Calculated properties

Compound  Space group  Theory  c13 [GPa]  c33 [GPa]  c44 [GPa]  VRH Poisson's ratio  Polycrystalline longitudinal elastic wave velocity v_l [km s⁻¹]  Polycrystalline shear wave velocity [km s⁻¹]
rhombohedral Na4BaP2  R-3m  DFT (PBEsol)  15.07  48.41  17.10  0.244  4.507  2.621